First-principles data

InGaAlAs₃ (010) surface (No. 44), slab thickness = 10.4 Å; RPBE; E_vac − E_CBM: 4.03 eV
TiSnO4 (Cmmm), (010) surface, 10.1 Å film; HSE06; E_vac − E_CBM: 5.18 eV
Zn₂PI (No. 160), free-standing 2D crystal, 4 ML; PBE+D3(BJ) (remark: doubtful); E_vac − E_CBM: 3.02 eV
Mo₃S₄Se₂ (No. 8), free-standing 2D crystal, number of layers: 1; PBE+D3(BJ) (remark: doubtful); E_vac − E_CBM: 4.26 eV